First-principles data

crystal & symmetry & system & method & frequency of the lowest Γ-point optical mode (negative values denote imaginary frequencies) [1/cm] \\
\hline
Ag2AuCa3Pt3Sr3 & C2, no. 5 & +2.4% biaxial strain parallel to (100) & PET-OMat-S (machine-learned potential) & 44.91 \\